Computed values

Q: What does TM give for an Al3Au2Hf2IrZr(010) slab in #38 (film thickness 5.8 Å)?
A: The work function is 3.64 eV.

Q: What does DFT (PBEsol) give for an ErTl(110) slab in #221 (film thickness 10.6 Å)?
A: The work function is 3.47 eV.

Q: What does r2SCAN meta-GGA give for an IrNiSn4(101) slab in #123 (film thickness 3.6 Å)?
A: The work function is 4.20 eV.

Task: estimate the r2SCAN meta-GGA result for a CaCoGe2Pd(100) slab in #119 (film thickness 8.1 Å) (remark: doubtful).
Answer: work function 3.93 eV

Task: estimate the HSE06 hybrid DFT result for an AlGaTi(001) slab in #141 (film thickness 18.0 Å).
Answer: work function 4.24 eV

Task: estimate the r2SCAN meta-GGA result for a CuPt2(001) slab in #63 (film thickness 9.7 Å).
Answer: work function 5.41 eV

Q: What does r²SCAN+SOC give for the (100) surface of Pd3Sn in I4/mmm (8.1 Å film)?
A: The work function is 4.58 eV.

Task: estimate the HISS result for a slab model of the (001) surface of AlCuV (slab thickness of about 8 Å) (remark: doubtful).
Answer: work function 4.53 eV

Q: What does DFT (PBEsol) give for a CsCl-type CaHg(110) slab (film thickness 7.9 Å)?
A: The work function is 3.21 eV.

Task: estimate the r2SCAN meta-GGA result for a slab model of the (11-20) surface of CY3 (~7 Å thick, outermost Y replaced by Lu).
Answer: work function 2.95 eV

Q: What does DFT (PBEsol) give for the (110) surface of VPd in Pnma (9.8 Å film) (remark: doubtful)?
A: The work function is 4.31 eV.

Task: estimate the r2SCAN meta-GGA result for a CuNb2(101) slab in #140 (film thickness 13.3 Å).
Answer: work function 4.13 eV

Task: estimate the DFT (PBEsol) result for a MoNi3(10-10) slab in #194 (film thickness 4.3 Å).
Answer: work function 4.90 eV

Q: What does HSE06 hybrid DFT give for a Ca2Ga2Mg2Sr(11-20) slab in #166 (film thickness 12.1 Å)?
A: The work function is 3.40 eV.

Q: What does DFT (PBEsol) give for a MoW(100) slab in #129 (film thickness 8.9 Å)?
A: The work function is 4.81 eV.

Task: estimate the rev-vdW-DF2 result for an AsAuTe(010) slab in #2 (film thickness 10.7 Å).
Answer: work function 4.41 eV